First-principles data

Q: What does DFT-PBE give for Rb2LiRhBr6 (space group P-3m1) (remark: doubtful)?
A: The hole mass (harmonic mean over directions) is 2.450 m_e.

Q: What does WC give for PdAuSn2 (space group P-3m1) (-1.5% strain applied along the [0001] axis)?
A: The density of states within about 0.2 eV of the Fermi level is 0.416 states/eV per atom and the mean Fermi velocity is 8.448 10⁵ m/s.

Task: estimate the MACE-MPA-0 (machine-learned potential) result for Sn3Si2Ge5 (space group R3m).
Answer: bulk modulus 63 GPa

Q: What does DFT-PBE give for ZrTiSiGe (space group Pmm2)?
A: The density of states within about 0.2 eV of the Fermi level is 0.435 states/eV per atom.

Task: estimate the DFT-PBEsol result for MnCo2NiAl4 (space group Cmmm) (Cmmm ordering, 43% unlike pairs).
Answer: energy of formation -0.5 eV/atom

Task: estimate the PBE+D3 result for MgZnGe2O6 (space group R3) (at 6 gigapascals).
Answer: calculated smallest direct gap 3.302 eV

Q: What does SevenNet-l3i5 (machine-learned potential) give for Ba2RuSnO6 (space group P4/mmm)?
A: The lowest optical phonon at the zone centre (negative if imaginary) is 86.38 cm⁻¹.

Task: estimate the DFT-PBEsol result for SbFeSe3 (space group R3) (+0.8% strain applied along the [11-20] axis).
Answer: lattice constant a 6.724 Å, lattice constant c 16.84 Å, density 6.224 g/cm³, mean distance to the nearest neighbour 2.482 Å, shortest distance from Se to its first shell of neighbours 2.408 Å and longest distance from Se to its first shell of neighbours 2.864 Å

Task: estimate the DFT-r2SCAN result for ZrSnGeSi3N8 (space group R3m).
Answer: mean electron mass 0.23 m_e

Task: estimate the PBE+D3(BJ) result for WReS3Se (space group P3m1).
Answer: density 8.552 g/cm³, mean distance to the nearest neighbour 2.421 Å, lattice constant a 3.138 Å, lattice constant c 12.42 Å and mean distance from the W site to its 6 nearest neighbours 2.406 Å

Q: What does DFT-PBE give for Co4HfTiSi4 (space group Cmmm)?
A: The volume is 13 Å³/atom.

Q: What does r2SCAN+rVV10 give for GaBAsP (space group R3m) (under uniaxial strain of +1.5% in the [1-100] direction, other dimensions fixed)?
A: The lowest optical phonon at the zone centre (negative if imaginary) is 102.6 cm⁻¹.

Task: estimate the DFT-PBE result for Mn2AlB2 MAB phase (space group Cmmm).
Answer: energy of formation -0.5 eV/atom

Task: estimate the RPBE result for Sc3TiN4 (space group Pm-3m).
Answer: shear modulus (Hill average) 162.0 GPa, Young's modulus (Hill average) 384.1 GPa, elastic constant C11 404.6 GPa, elastic constant C12 103.3 GPa and elastic constant C44 170.0 GPa

Task: estimate the PET-MAD-S 1.6 (machine-learned potential) result for NiAl2 (space group P-3m1) (-2.4% strain applied along the [0001] axis).
Answer: volume 13 Å³/atom

Task: estimate the DFT-PBE result for zinc-blende CdSe (space group F-43m) (-3% uniaxial strain along [001]).
Answer: density 5.360 g/cm³, mean distance to the nearest neighbour 2.681 Å, shortest distance from Cd to its first shell of neighbours 2.681 Å, longest distance from Cd to its first shell of neighbours 2.681 Å and mean transverse strain 1.239 %
Measurements on unstrained CdSe (zincblende, F-43m) find a density of 5.74 g/cm³ (300 K).